First-principles data

According to r2SCAN+rVV10, BaRh4Sb12 (space group Im-3, No. 204) has an imaginary part of the dielectric constant due to interband transitions at 3 eV of 23 and an imaginary part of the dielectric constant due to interband transitions at 5 eV of 8.8.